Computed values

Rb₂HgSnTe₄ in I4̄2m | r2SCAN, on the structure from HSEsol | electronic permittivity in r2SCAN 7.21
ScInTe₃ in Cmc2₁ | r2SCAN, on the structure from HSEsol | electronic permittivity in r2SCAN 9.50